Calculated properties

| compound | symmetry | functional | result | experimental value |
|---|---|---|---|---|
| MnGa4 intermetallic | Im-3m | r²SCAN | mass per unit volume 6.39 g/cm3; formation energy with respect to competing phases -37 meV/atom; energy of cohesion 3.05 eV/atom; D(EF) 0.22 per eV per atom | - |
| orthorhombic InS | - | r2SCAN+rVV10 | mass per unit volume 5.15 g/cm3; formation energy with respect to competing phases -35 meV/atom; energy of cohesion 3.57 eV/atom | density 5.18 g/cm³ |
| SrSn3 intermetallic | R-3m | r²SCAN | mass per unit volume 6.21 g/cm3; formation energy with respect to competing phases 63 meV/atom; energy of cohesion 3.28 eV/atom; D(EF) 0.41 per eV per atom | - |
| HfTi3N | Pm | r²SCAN | mass per unit volume 7.19 g/cm3; formation energy with respect to competing phases 72 meV/atom; energy of cohesion 5.87 eV/atom; D(EF) 0.51 per eV per atom | - |